DFT-LDA gives hexagonal-diamond Ge a lowest optical phonon at the zone centre (negative if imaginary) of 47.15 cm⁻¹.
DFT-LDA gives delta-TiH2 a lowest optical phonon at the zone centre (negative if imaginary) of 1184 cm⁻¹.
GGA-PBEsol gives rhombohedral Rb4PtPd [R-3m, No. 166] a lowest optical phonon at the zone centre (negative if imaginary) of 32.67 cm⁻¹.
GGA-PBEsol gives tetragonal B2PN [P-4m2, No. 115] (-2.4% (001) biaxial strain, out-of-plane dimension fixed) a lowest optical phonon at the zone centre (negative if imaginary) of 398.4 cm⁻¹.
PET-OMat-S (machine-learned potential) gives tetragonal W2Nb2C3 [I4/mmm, No. 139] a lowest optical phonon at the zone centre (negative if imaginary) of 101.6 cm⁻¹.
MACE-MPA-0 (machine-learned potential) gives tiemannite (HgSe) ((111) biaxial strain, ε = +1.2%) a lowest optical phonon at the zone centre (negative if imaginary) of 99.04 cm⁻¹.
GGA-PBEsol gives rhombohedral AgBiS2 [R-3m, No. 166] (+3.6% [11-20] uniaxial strain) a lowest optical phonon at the zone centre (negative if imaginary) of 59.16 cm⁻¹.
GGA-PBEsol predicts that cubic Mg3P2 [Pn-3m, No. 224] has a lowest optical phonon at the zone centre (negative if imaginary) of -40.63 cm⁻¹ and a birefringence (extraordinary less ordinary index) of 0.000.
PET-OMAD-S (machine-learned potential) gives a 2D sheet of ordered SnS0.5Se0.5 (uniaxial strain of +1.2% parallel to the shortest primitive vector) a lowest optical phonon at the zone centre (negative if imaginary) of -65.83 cm⁻¹.
PBE+D3(BJ) predicts that trigonal TiS2 [P-3m1, No. 164] has a lowest optical phonon at the zone centre (negative if imaginary) of 165.4 cm⁻¹.
PET-OMat-S (machine-learned potential) predicts that tetragonal CoSn2 [I4/mcm, No. 140] has a lowest optical phonon at the zone centre (negative if imaginary) of 96.14 cm⁻¹.
GGA-PBEsol gives tetragonal ordered In0.5Al0.5Sb [P-4m2, No. 115] (under uniaxial strain of +2.4% in the [001] direction, other dimensions fixed) a lowest optical phonon at the zone centre (negative if imaginary) of 50.23 cm⁻¹.
GGA-PBEsol gives a 2D sheet of TaS2 a lowest optical phonon at the zone centre (negative if imaginary) of 226.7 cm⁻¹.
DFT-LDA predicts that In4TeSe2S [P3m1] has a lowest optical phonon at the zone centre (negative if imaginary) of 17.98 cm⁻¹.
PET-MAD-S 1.6 (machine-learned potential) predicts that rhombohedral PbMg3Se2Te2 [R3m, No. 160] has a lowest optical phonon at the zone centre (negative if imaginary) of 44.30 cm⁻¹.
PET-MAD-S 1.6 (machine-learned potential) predicts that monoclinic Zr2TiN3 [C2/m, No. 12] has a lowest optical phonon at the zone centre (negative if imaginary) of 138.1 cm⁻¹.
SevenNet-l3i5 (machine-learned potential) gives cubic Mn2FeSi [Fm-3m, No. 225] (remark: not the ground state) a lowest optical phonon at the zone centre (negative if imaginary) of 176.8 cm⁻¹.
GGA-PBE gives K2NaCl3 [P-3m1] (+2.4% biaxial strain in the (0001) plane) a lowest optical phonon at the zone centre (negative if imaginary) of 68.80 cm⁻¹, a mean electronic relative permittivity of 2.340, a long-wavelength refractive index (mean over directions) of 1.530 and a birefringence (extraordinary less ordinary index) of 0.000.
PET-MAD-S 1.6 (machine-learned potential) gives monoclinic Zr2SbAs3S12 [Pm, No. 6] a lowest optical phonon at the zone centre (negative if imaginary) of 44.50 cm⁻¹.
SevenNet-l3i5 (machine-learned potential) predicts that tetragonal HfVNi2 [P4/mmm, No. 123] has a lowest optical phonon at the zone centre (negative if imaginary) of 95.10 cm⁻¹.
PBE+D3 gives Al2PSb [P-4m2] (-1.2% uniaxial strain along [100]) a lowest optical phonon at the zone centre (negative if imaginary) of 94.14 cm⁻¹.
MACE-MPA-0 (machine-learned potential) predicts that K2SbNbO6 [Pmm2] has a lowest optical phonon at the zone centre (negative if imaginary) of -108.1 cm⁻¹.
GGA-PBEsol gives δ-WN [P-6m2, No. 187] (+1.6% (0001) biaxial strain, out-of-plane dimension fixed) a lowest optical phonon at the zone centre (negative if imaginary) of 438.3 cm⁻¹.
SevenNet-l3i5 (machine-learned potential) gives monoclinic ordered Ta0.5Nb2.5Mo3Al2 [C2, No. 5] a lowest optical phonon at the zone centre (negative if imaginary) of 73.99 cm⁻¹.